First-principles data

Crystal, System, Functional, Result
fifth transition state in the aqueous cleavage of the Ge-N bond of GeF3-NHGe(OH)3 (a cluster model of the oxidised surface of a nitride of Ge) by acid hydrolysis with H3O⁺, "3 further explicit waters, etchant at 1 mol/L, associative path; at this point: Ge-N breaks", B3LYP-D4/C-PCM, length of the Ge–N bond to the leaving group 3.386 Å; magnitude of the unstable-mode frequency 46 1/cm
first transition state in the aqueous cleavage of the Ge-N bond of GeF3-NHGe(OH)3 (a cluster model of the oxidised surface of a nitride of Ge) by F⁻, "3 further explicit waters, etchant at 1 mol/L, associative path; at this point: Ge-F forms", B3LYP-D4/C-PCM, length of the Ge–N bond to the leaving group 1.771 Å; magnitude of the unstable-mode frequency 58 1/cm; bond-forming Ge–F distance 3.316 Å; angle of the bond being formed to the leaving-group bond 79 degrees